Compound	Symmetry	Case	Method	Result	experimental value
V3InC2	P63/mmc	neutral In vacancy, 48-atom cell	DFT-LDA	D(E) averaged from about 0.4 eV below to about 0.4 eV above E_F 0.657 states/eV per atom	-
MnP-type PdSi(110)	#62	8.7 Å thick film	r2SCAN+SOC	theoretical band-gap energy 0.00 eV	bulk PdSi (B31, Pnma): band gap 0 eV (a metal, no gap)